First-principles data

tetragonal LiTiZr2O6 (space group I4/m, #87), lattice parameters set to LiTiPb2O6 values; MS2; calculated Eg: 0.00 eV
tetragonal Ca3Ga2O6 (space group I4/mmm, #139); GW (G0W0 from PBE) (remark: doubtful: the differences between the cells may be largely numerical noise or rounding); calculated Eg: 3.11 eV